Simulation summary

We ran r²SCAN+rVV10//rev-vdW-DF2 on N2 adsorbed on Ru(0001) precovered with 1.9 (Cp) per nm² (1.59 nm² cell) (remark: the same calculation in rev-vdW-DF2 missed its lab check on clean surfaces) and found that its adsorption energy (negative values indicate binding) is -0.98 eV.